Calculations on ScAsO4 in P21/c with PBEsol yield a ΔH$_f$ of -2.28 eV/atom.

With HSE06, we obtain for Ti$_5$TaRu$_6$ in No. 71 (remark: doubtful: it includes the strain energy of another functional's geometry) a ΔH$_f$ of -0.94 eV/atom.

Calculations on SrAu$_3$Zn$_2$ in No. 191 with AM05 yield a ΔH$_f$ of -0.44 eV/atom.

Calculations on stillwellite-type strontium borophosphate with HSE06 yield a ΔH$_f$ of -2.86 eV/atom.

Calculations on KLi2As in R-3m with PET-OMat-S (machine-learned potential) yield a ΔH$_f$ of -0.59 eV/atom.

With PBEsol, we obtain for Fe$_5$B$_2$ in No. 65 a ΔH$_f$ of -0.24 eV/atom.

With WC, we obtain for LaCo2As2 in I4/mmm (remark: doubtful: it includes the strain energy of another functional's geometry) a ΔH$_f$ of -0.73 eV/atom.

Calculations on CuAg$_3$Si$_2$S$_2$Se$_4$ in No. 1 with PET-OMAD-S (machine-learned potential) yield a ΔH$_f$ of -0.28 eV/atom.

With HSE06, we obtain for La$_8$Ag$_2$Al in No. 12 (remark: doubtful: it includes the strain energy of another functional's geometry) a ΔH$_f$ of -0.18 eV/atom.

With WC, we obtain for HfTiTaPd in No. 99 (remark: doubtful: it includes the strain energy of another functional's geometry) a ΔH$_f$ of -0.33 eV/atom.

Experiment gives TiSi (Pnma) a formation enthalpy of -39.2 kcal/mol (298 K). Calculations on TiSi in Cmmm with r2SCAN (remark: doubtful: a label or description may not fit the structure that was computed) yield a ΔH$_f$ of -0.53 eV/atom.

With HSE06+D3(BJ), we obtain for Ti$_3$Se$_5$Te in No. 157 (remark: doubtful: it includes the strain energy of another functional's geometry) a ΔH$_f$ of -1.19 eV/atom.

When SrI2 (Pbca) is measured, the formation enthalpy is -135.5 kcal/mol (298 K). Calculations on SrI$_2$ (strontium iodide) in No. 61 with r2SCAN yield a ΔH$_f$ of -2.11 eV/atom.

Calculations on RuAsSe in No. 14 with LDA (remark: doubtful: it includes the strain energy of another functional's geometry) yield a ΔH$_f$ of -0.46 eV/atom.

Calculations on ScHfAu$_4$ in No. 12 with vdW-DF3-opt2 (remark: doubtful: it includes the strain energy of another functional's geometry) yield a ΔH$_f$ of -0.76 eV/atom.

With PET-OMat-S (machine-learned potential), we obtain for Y$_5$PtTe$_4$ in No. 139 a ΔH$_f$ of -1.30 eV/atom.

With r2SCAN, we obtain for NaLiMnBr2Cl2 in Pm a ΔH$_f$ of -1.77 eV/atom.

With SevenNet-l3i5 (machine-learned potential), we obtain for Bi2As2Se3O4 in Amm2 a ΔH$_f$ of -0.65 eV/atom.

With r2SCAN, we obtain for ScBi$_2$SbSe$_6$ in No. 8 (remark: doubtful: it includes the strain energy of another functional's geometry) a ΔH$_f$ of -0.76 eV/atom.

With vdW-DF-cx, we obtain for β-TaNO in P21/c a ΔH$_f$ of -2.11 eV/atom.

Calculations on BaMg2P2O8 in P-3 with MACE-MPA-0+D3(BJ) (machine-learned potential) yield a ΔH$_f$ of -2.92 eV/atom.

With PET-MAD-S 1.6 (machine-learned potential), we obtain for Ta2WTe6 in C2/m (remark: doubtful: it includes the strain energy of another functional's geometry) a ΔH$_f$ of -0.29 eV/atom.

Calculations on Ti5RhSb2 in I4/mcm with vdW-DF3-opt2 (remark: doubtful: it includes the strain energy of another functional's geometry) yield a ΔH$_f$ of -0.53 eV/atom.

With PBEsol, we obtain for Cd2HgSSeTe in C2 (remark: doubtful: it relaxed to a cell whose proportions differ from the given one's by over 8%) a ΔH$_f$ of -0.39 eV/atom.

Calculations on BaMg$_5$Al$_2$ in No. 71 with HSE06 yield a ΔH$_f$ of -0.11 eV/atom.

Calculations on LaSc2Ga2 in I4/mmm with PBEsol yield a ΔH$_f$ of -0.51 eV/atom.

With PBEsol, we obtain for Ta$_2$W$_2$C$_3$Si in No. 12 a ΔH$_f$ of -0.08 eV/atom.

With PET-MAD-S 1.6+D3(BJ) (machine-learned potential), we obtain for Sn$_3$GeSSe$_7$ in No. 8 a ΔH$_f$ of -0.38 eV/atom.

With AM05, we obtain for Y3Ni2AuIn3 in P-62m (remark: doubtful: it includes the strain energy of another functional's geometry) a ΔH$_f$ of -0.55 eV/atom.

With PET-OMAD-S (machine-learned potential), we obtain for AuAsTe in C2/m a ΔH$_f$ of 0.03 eV/atom.

Calculations on Nb$_2$IrSi$_2$ in No. 127 with PET-OMat-S (machine-learned potential) yield a ΔH$_f$ of -0.68 eV/atom.

With HSE06, we obtain for Hf2ZrTaFe8 in P3m1 a ΔH$_f$ of -0.12 eV/atom.